We ran rev-vdW-DF2 on the band of the bend of OH bonded to Si (mixed with the Si-O stretch of OH bonded to Si; the lower in wavenumber of 2 such; one mode per cell) at the reacting site before the step O-H* + O-SiCl3* → (O)2SiCl2* + HCl (earlier: SiCl4 binds at O-H and loses Cl as HCl) on a-SiO<sub>2</sub> terminated by OH at an areal density of 4.1 nm⁻² (cell area 1.5 nm²) (remark: such values missed their lab check in r2SCAN+rVV10; one small patch, and a learned potential made the glass) and found that its harmonic wavenumber is 959 cm-1.
We ran PBEsol at r2SCAN's lattice on C on Si's site next to interstitial F in diamond cubic Si (Fd-3m) (charge -1, Cs but nearly C2v symmetry, local vibrational mode: the highest of 3) and found that its harmonic wavenumber (64-site cell, one k-point) is 641 cm-1.